| Crystal | System | Theory | Remark | Log10 of the total one-step unimolecular decomposition rate by way of monomers in s⁻¹ (100 °C) | Log10 of the total one-step unimolecular decomposition rate by way of monomers in s⁻¹ (200 °C) | Log10 of the total one-step unimolecular decomposition rate by way of monomers in s⁻¹ (300 °C) | Log10 of the total one-step unimolecular decomposition rate by way of monomers in s⁻¹ (400 °C) |
|---|---|---|---|---|---|---|---|
| gaseous BH3 | 10 Pa in 100 Pa of N2 | unimolecular rate theory on ωB97M(2)//PBE0-D3(BJ) | the same calculation in ωB97M-V missed its lab check on main-group rates; the vapour is mostly oligomers, which may decompose faster; faster routes may be missing | -46.1 | -32.9 | -24.3 | -18.2 |